Computed values

* magnesium cadmium telluride (Mg₃CdTe₄) (space group P4̄3m, #215), Ca_Mg center, alloy with an ordered atomic arrangement: HSE06 distance from the Ca atom to its nearest neighbour, Te (charge 0) 3.01 Å, displacement of the Ca atom from the lattice site (charge 0) 0.02 Å